Calculated properties

At the DFT-HSE06 level, a (110)-oriented surface of cubic K₂GeF₆ (5.8 Å thick layer) shows an electron affinity (EA) of 1.5 eV. At the optB88-vdW level, a neutral O interstitial in Hf4NbCN4 (Cm) (30-atom cell, from the pure elements) (remark: doubtful: it includes the strain energy of another functional's geometry) shows an energy of formation of -0.6 eV. According to DFT-PBEsol, an In substitutional on Zn (InZn) in ilmenite-type ZnSiO₃ (R3̄) (1/8 substitution) has a substitution energy of 2.5 eV. According to r2SCAN0, SrFe₂O₆ (P3̄1m) has a largest single-site spin moment (m_max) of 3.034 Bohr magnetons. At the rev-vdW-DF2 level, an atomically thin sheet of AlCl₃ (R3̄) (thickness of 2 layers) shows an electron affinity (EA) of 2.5 eV. At the HISS level, FePt4Pd (P4/mmm) shows a computed E_gap of 0.0 eV. At the DFT-PBEsol level, Ag3GaAl2 (Pmmn) shows a formation energy from the elements of -0.1 eV per atom. At the r2SCAN+D3(BJ) level, Pt₅S₃Se₆Te (P3m1) shows a unit-cell parameter a of 3.711 Å and a cell parameter along the c axis of 25.75 Å.